DFT results

Task: estimate the r2SCAN+U result for KCr2F6 (I-4m2, tetragonal).
Answer: calculated least direct gap 1.12 eV

Q: What does HSE give for CsNa2Au3S3 (Pmma, orthorhombic)?
A: The calculated least direct gap is 2.82 eV.

Q: What does HSE give for Rb3LuF6 (Fm-3m, cubic)?
A: The calculated least direct gap is 7.57 eV.

Q: What does PBE0 give for RbBiF6 (P42/mcm, tetragonal)?
A: The calculated least direct gap is 6.48 eV, the calculated band gap with spin-orbit coupling is 6.52 eV, the density is 4.19 g/cm³ and the energy above competing phases is -95 meV/atom.

Q: What does r2SCANh give for KRuO3 (R-3, rhombohedral)?
A: The calculated least direct gap is 1.94 eV and the density is 4.33 g/cm³.

Q: What does HSE give for Bi2Ge7Te10 (R-3m, rhombohedral)?
A: The calculated least direct gap is 0.67 eV.

Task: estimate the r2SCANh result for ordered ZrI1.5Br0.5 (Cm, monoclinic).
Answer: calculated least direct gap 0.92 eV and density 5.48 g/cm³

Q: What does HSE06+D3 give for NOCl (Pnma, orthorhombic)?
A: The calculated least direct gap is 3.59 eV, the density is 1.79 g/cm³ and the energy above competing phases is 167 meV/atom.

Q: What does HSE give for Pb2HgF6 (P-62c, hexagonal)?
A: The calculated least direct gap is 4.24 eV.

Task: estimate the r2SCAN+U result for Li4Ni3F12 (P-1).
Answer: calculated least direct gap 1.12 eV

Q: What does HSE give for SrCuCoF7 (C2/c)?
A: The calculated least direct gap is 3.80 eV and the density is 3.93 g/cm³.

Q: What does HSE give for Li2Mg(CO3)2 (C2/m, monoclinic)?
A: The calculated least direct gap is 7.03 eV.

Q: What does HSEsol give for Tl2ZrO3 (Cmcm, orthorhombic)?
A: The calculated least direct gap is 3.25 eV, the density is 8.29 g/cm³ and the energy above competing phases is 168 meV/atom.

Q: What does r2SCAN+rVV10 give for Mn2(PO4)F (C2/c, monoclinic)?
A: The calculated least direct gap is 3.01 eV.

Task: estimate the HSEsol result for CsBeAuS2 (Fmmm, orthorhombic).
Answer: calculated least direct gap 3.23 eV, calculated band gap with spin-orbit coupling 2.77 eV, density 5.45 g/cm³ and energy above competing phases 39 meV/atom

Q: What does HSE give for Tl2Ti2O7 (C2, monoclinic)?
A: The calculated least direct gap is 3.38 eV, the density is 5.67 g/cm³ and the energy above competing phases is 78 meV/atom.